Simulation summary

Cd1 Ni3 (I4/mmm) by PET-OMat-S (machine-learned potential) => shear modulus (VRH average) 48.39 GPa, polycrystalline Young's modulus (Hill) 131.4 GPa, second-order elastic constant C<sub>11</sub> 187.3 GPa, second-order elastic constant C<sub>12</sub> 137.7 GPa, second-order elastic constant C<sub>13</sub> 134.9 GPa, second-order elastic constant C<sub>33</sub> 191.9 GPa
Br4 Mn1 Rb2 (I4/mmm) by MACE-MPA-0 (machine-learned potential) (remark: not the ground state) => shear modulus (VRH average) 7.84 GPa, polycrystalline Young's modulus (Hill) 20.30 GPa, second-order elastic constant C<sub>11</sub> 28.38 GPa, second-order elastic constant C<sub>12</sub> 8.45 GPa, second-order elastic constant C<sub>13</sub> 11.33 GPa, second-order elastic constant C<sub>33</sub> 29.31 GPa
MgZn3Se3Te (P3m1) by PET-OMAD-S+D3(BJ) (machine-learned potential) => shear modulus (VRH average) 19.75 GPa, polycrystalline Young's modulus (Hill) 53.18 GPa, second-order elastic constant C<sub>11</sub> 87.73 GPa, second-order elastic constant C<sub>12</sub> 47.14 GPa, second-order elastic constant C<sub>13</sub> 36.48 GPa, second-order elastic constant C<sub>33</sub> 104.5 GPa
LiHfRhPb (F-43m) by optB88-vdW => shear modulus (VRH average) 47.72 GPa, polycrystalline Young's modulus (Hill) 125.7 GPa, second-order elastic constant C<sub>11</sub> 156.8 GPa, second-order elastic constant C<sub>12</sub> 92.81 GPa, second-order elastic constant C<sub>44</sub> 62.42 GPa
In5PAs4 (Imm2) by PBEsol => shear modulus (VRH average) 27.48 GPa, polycrystalline Young's modulus (Hill) 71.12 GPa, VRH Poisson's ratio 0.294, hardness (Vickers, empirical estimate) 4.150 GPa, aggregate compressional wave velocity V<sub>P</sub> 4.164 km/s, isotropic aggregate V<sub>S</sub> 2.249 km/s
Cu1 Ta1 Te2 (P2<sub>1</sub>/m) by PET-OMat-S (machine-learned potential) => shear modulus (VRH average) 42.67 GPa, polycrystalline Young's modulus (Hill) 106.4 GPa, VRH Poisson's ratio 0.247, aggregate compressional wave velocity V<sub>P</sub> 3.715 km/s, isotropic aggregate V<sub>S</sub> 2.154 km/s, elastic Debye temperature θ<sub>D</sub> 251.9 K
Fe17 La2 (R-3m) by MACE-MPA-0 (machine-learned potential) => shear modulus (VRH average) 50.74 GPa, polycrystalline Young's modulus (Hill) 132.9 GPa, second-order elastic constant C<sub>11</sub> 184.1 GPa, second-order elastic constant C<sub>12</sub> 85.70 GPa, second-order elastic constant C<sub>13</sub> 80.93 GPa, second-order elastic constant C<sub>33</sub> 181.3 GPa
Cl5 Cu1 Li4 (R3m) by MACE-MPA-0 (machine-learned potential) => shear modulus (VRH average) 9.22 GPa, polycrystalline Young's modulus (Hill) 24.68 GPa, second-order elastic constant C<sub>11</sub> 41.53 GPa, second-order elastic constant C<sub>12</sub> 20.76 GPa, second-order elastic constant C<sub>13</sub> 15.26 GPa, second-order elastic constant C<sub>33</sub> 43.48 GPa
Cd1 Hg2 Se5 Zn2 (R3m), R3m ordering, 12% unlike pairs by PET-MAD-S 1.6+D3(BJ) (machine-learned potential) => shear modulus (VRH average) 17.95 GPa, polycrystalline Young's modulus (Hill) 48.44 GPa, second-order elastic constant C<sub>11</sub> 78.61 GPa, second-order elastic constant C<sub>12</sub> 39.24 GPa, second-order elastic constant C<sub>13</sub> 37.64 GPa, second-order elastic constant C<sub>33</sub> 98.70 GPa
Al1 Ga3 La12 (P4/mmm) by PET-OMat-S (machine-learned potential) => shear modulus (VRH average) 16.68 GPa, polycrystalline Young's modulus (Hill) 43.51 GPa, second-order elastic constant C<sub>11</sub> 49.75 GPa, second-order elastic constant C<sub>12</sub> 30.83 GPa, second-order elastic constant C<sub>13</sub> 30.56 GPa, second-order elastic constant C<sub>33</sub> 49.77 GPa
Ag3 Br1 Cl2 Te6 (P1) by PET-OMat-S (machine-learned potential) => shear modulus (VRH average) 9.22 GPa, polycrystalline Young's modulus (Hill) 24.98 GPa, VRH Poisson's ratio 0.354, aggregate compressional wave velocity V<sub>P</sub> 2.695 km/s, isotropic aggregate V<sub>S</sub> 1.281 km/s, elastic Debye temperature θ<sub>D</sub> 137.3 K
Hg2 Mg2 S1 Se3 (P3m1), using the Mg<sub>2</sub>Cd<sub>2</sub>SSe<sub>3</sub> cell parameters by r2SCAN => shear modulus (VRH average) 14.95 GPa, polycrystalline Young's modulus (Hill) 41.14 GPa, second-order elastic constant C<sub>11</sub> 76.68 GPa, second-order elastic constant C<sub>12</sub> 48.13 GPa, second-order elastic constant C<sub>13</sub> 40.24 GPa
H5 Ir1 Sr2 (I4mm) by MACE-MPA-0 (machine-learned potential) => shear modulus (VRH average) 25.36 GPa, polycrystalline Young's modulus (Hill) 64.78 GPa, second-order elastic constant C<sub>11</sub> 77.23 GPa, second-order elastic constant C<sub>12</sub> 33.93 GPa, second-order elastic constant C<sub>13</sub> 30.51 GPa, second-order elastic constant C<sub>33</sub> 91.98 GPa
Nb2 Sb4 Si4 Ta1 W1 (I4mm) by PET-OMat-S (machine-learned potential) => shear modulus (VRH average) 83.91 GPa, polycrystalline Young's modulus (Hill) 207.5 GPa, second-order elastic constant C<sub>11</sub> 279.2 GPa, second-order elastic constant C<sub>12</sub> 44.18 GPa, second-order elastic constant C<sub>13</sub> 77.08 GPa, second-order elastic constant C<sub>33</sub> 226.7 GPa
Al1 Cu3 Pt1 (Imm2) by SevenNet-l3i5 (machine-learned potential) => shear modulus (VRH average) 42.97 GPa, polycrystalline Young's modulus (Hill) 117.9 GPa, VRH Poisson's ratio 0.372, aggregate compressional wave velocity V<sub>P</sub> 4.488 km/s, isotropic aggregate V<sub>S</sub> 2.025 km/s, elastic Debye temperature θ<sub>D</sub> 288.5 K
simple cubic Bi (Pm-3m) by MACE-MPA-0 (machine-learned potential) => shear modulus (VRH average) 14.28 GPa, polycrystalline Young's modulus (Hill) 38.41 GPa, second-order elastic constant C<sub>11</sub> 111.9 GPa, second-order elastic constant C<sub>12</sub> 5.91 GPa, second-order elastic constant C<sub>44</sub> 3.35 GPa, VRH Poisson's ratio 0.345; vs measured: Bi (R-3m): shear modulus 12 GPa, Young's modulus 32 GPa (in tension), Poisson's ratio 0.33 (isotropic)
Ge1 Pb1 Pd5 (P4/mmm) by MACE-MPA-0 (machine-learned potential) => shear modulus (VRH average) 41.65 GPa, polycrystalline Young's modulus (Hill) 112.5 GPa, second-order elastic constant C<sub>11</sub> 169.4 GPa, second-order elastic constant C<sub>12</sub> 111.9 GPa, second-order elastic constant C<sub>13</sub> 99.53 GPa, second-order elastic constant C<sub>33</sub> 170.3 GPa
TiCoIrAl (P4222), on the lattice of TiCoNiAl by MACE-MPA-0 (machine-learned potential) => shear modulus (VRH average) 86.87 GPa, polycrystalline Young's modulus (Hill) 237.0 GPa, second-order elastic constant C<sub>11</sub> 352.9 GPa, second-order elastic constant C<sub>12</sub> 259.0 GPa, second-order elastic constant C<sub>13</sub> 260.7 GPa, second-order elastic constant C<sub>33</sub> 352.6 GPa
Hg1 Pb3 Te4 (R-3m) by GFN1-xTB (tight binding) (remark: doubtful: the cell is unstable against strain in DFT) => shear modulus (VRH average) 40.56 GPa, polycrystalline Young's modulus (Hill) 105.5 GPa, second-order elastic constant C<sub>11</sub> 140.4 GPa, second-order elastic constant C<sub>12</sub> 43.83 GPa, second-order elastic constant C<sub>13</sub> 77.47 GPa, second-order elastic constant C<sub>33</sub> 112.8 GPa
Co2 Hf1 In3 Ni2 (P-4m2) by MACE-MPA-0 (machine-learned potential) => shear modulus (VRH average) 50.90 GPa, polycrystalline Young's modulus (Hill) 135.4 GPa, second-order elastic constant C<sub>11</sub> 220.8 GPa, second-order elastic constant C<sub>12</sub> 61.70 GPa, second-order elastic constant C<sub>13</sub> 117.0 GPa, second-order elastic constant C<sub>33</sub> 162.2 GPa
Ge1 Hg1 Te4 Zn2 (C2/m) by PET-OMAD-S (machine-learned potential) => shear modulus (VRH average) 21.67 GPa, polycrystalline Young's modulus (Hill) 57.59 GPa, VRH Poisson's ratio 0.329, aggregate compressional wave velocity V<sub>P</sub> 3.304 km/s, isotropic aggregate V<sub>S</sub> 1.669 km/s, elastic Debye temperature θ<sub>D</sub> 192.1 K
C1 N2 Zn1 (P6<sub>3</sub>/mmc) by PBEsol => shear modulus (VRH average) 28.56 GPa, polycrystalline Young's modulus (Hill) 79.55 GPa, second-order elastic constant C<sub>11</sub> 156.4 GPa, second-order elastic constant C<sub>12</sub> 71.96 GPa, second-order elastic constant C<sub>13</sub> 86.38 GPa
Al2 S1 Te2 (Imm2) by PET-MAD-S 1.6+D3(BJ) (machine-learned potential) => shear modulus (VRH average) 19.39 GPa, polycrystalline Young's modulus (Hill) 47.39 GPa, VRH Poisson's ratio 0.222, aggregate compressional wave velocity V<sub>P</sub> 3.693 km/s, isotropic aggregate V<sub>S</sub> 2.208 km/s, elastic Debye temperature θ<sub>D</sub> 238.2 K
Ag1 Pd2 Zn1 (P4/mmm), input structure: Cmmm, No. 65 by PBEsol (remark: doubtful: differences from other cells or methods may come from unequal k-meshes, smearings or other settings) => shear modulus (VRH average) 43.99 GPa, polycrystalline Young's modulus (Hill) 120.9 GPa
Fe1 P4 V3 (Pm) by PET-OMat-S (machine-learned potential) => shear modulus (VRH average) 109.1 GPa, polycrystalline Young's modulus (Hill) 266.8 GPa, VRH Poisson's ratio 0.223, aggregate compressional wave velocity V<sub>P</sub> 7.586 km/s, isotropic aggregate V<sub>S</sub> 4.531 km/s, elastic Debye temperature θ<sub>D</sub> 635.1 K
Ba1 Hg1 P2 Sr1 (Cmc2<sub>1</sub>) by SevenNet-l3i5 (machine-learned potential) => shear modulus (VRH average) 19.31 GPa, polycrystalline Young's modulus (Hill) 49.66 GPa, VRH Poisson's ratio 0.286, aggregate compressional wave velocity V<sub>P</sub> 3.400 km/s, isotropic aggregate V<sub>S</sub> 1.862 km/s, elastic Debye temperature θ<sub>D</sub> 201.0 K
Ag2 Se1 Sr1 Te1 (P3m1) by PET-OMAD-S (machine-learned potential) => shear modulus (VRH average) 10.11 GPa, polycrystalline Young's modulus (Hill) 28.34 GPa, second-order elastic constant C<sub>11</sub> 75.77 GPa, second-order elastic constant C<sub>12</sub> 38.05 GPa, second-order elastic constant C<sub>13</sub> 34.29 GPa, second-order elastic constant C<sub>33</sub> 69.63 GPa
Au3 Pd4 Ta2 (C2/m) by PET-OMat-S (machine-learned potential) => shear modulus (VRH average) 70.62 GPa, polycrystalline Young's modulus (Hill) 188.3 GPa, VRH Poisson's ratio 0.333, aggregate compressional wave velocity V<sub>P</sub> 4.257 km/s, isotropic aggregate V<sub>S</sub> 2.129 km/s, elastic Debye temperature θ<sub>D</sub> 280.3 K
NbWB2 (P1), P1 order with 60% unlike pairs by PET-OMAD-S (machine-learned potential) => shear modulus (VRH average) 175.9 GPa, polycrystalline Young's modulus (Hill) 434.3 GPa, highest Γ-point phonon frequency of the simulation cell 667.4 cm-1, ΔE relative to the Amm2 configuration 3.123 meV/atom, VRH Poisson's ratio 0.234, aggregate compressional wave velocity V<sub>P</sub> 6.618 km/s
scheelite-type CaMoO<sub>4</sub> (I4<sub>1</sub>/a) by vdW-DF3-opt1 => shear modulus (VRH average) 39.25 GPa, polycrystalline Young's modulus (Hill) 102.3 GPa, second-order elastic constant C<sub>11</sub> 153.1 GPa, second-order elastic constant C<sub>12</sub> 69.64 GPa, second-order elastic constant C<sub>13</sub> 51.66 GPa; vs measured: shear modulus 40 GPa, Young's modulus 103 GPa, C11 144.7 GPa (single crystal), C12 66 GPa (tetragonal 4/m, single crystal), C13 44.8 GPa (single crystal, 293 K)
Zr4Ni (I4/mmm) by SevenNet-0 (machine-learned potential) => shear modulus (VRH average) 5.74 GPa, polycrystalline Young's modulus (Hill) 16.90 GPa, VRH Poisson's ratio 0.473, aggregate compressional wave velocity V<sub>P</sub> 4.036 km/s, isotropic aggregate V<sub>S</sub> 0.918 km/s, elastic Debye temperature θ<sub>D</sub> 113.8 K
B6 Nb1 Ta2 (R-3m) by PET-OMat-S (machine-learned potential) => shear modulus (VRH average) 205.6 GPa, polycrystalline Young's modulus (Hill) 497.9 GPa, second-order elastic constant C<sub>11</sub> 589.0 GPa, second-order elastic constant C<sub>12</sub> 117.2 GPa, second-order elastic constant C<sub>13</sub> 188.0 GPa, second-order elastic constant C<sub>33</sub> 426.5 GPa